compound, space group, method, result
rhombohedral F12Hg3Rb2Zn, No. 166, r²SCAN, Hg quadrupolar coupling constant CQ (absolute value) 73.0 MHz; highest pure quadrupole resonance frequency of mercury 36.7 MHz
BaLaAuSi3, Fmmm, r²SCAN, EFG Vzz (Au) 39.7 ×10²¹ V/m²; η of the EFG at Au 0.15; Au quadrupolar coupling constant CQ (absolute value) 525 MHz; highest pure quadrupole resonance frequency of gold 263 MHz
Fm-3m K2SiF6(111) on R3m Sb2TeSe2(0001), -, r2SCAN+rVV10, interface dipole -0.34 eV
tetragonal Ir3Mn, No. 139, r2SCAN with spin–orbit coupling, Mn orbital moment for magnetization along the c axis 0.059 μ_B